First-principles data

* wurtzite gallium nitride, N self-interstitial next to a B substitutional on Ga, charge 0, spin 1/2, about Cs symmetry, nucleus: Ga with 4 N at 1.92 to 1.94 Å, 2.97 Å from the atom with the most spin: r²SCAN on HSE06 geometries ⁶⁹Ga quadrupole coupling constant 11.5 MHz, ∫(ρ↑ − ρ↓) dV over the atom's Voronoi cell 0.000 electrons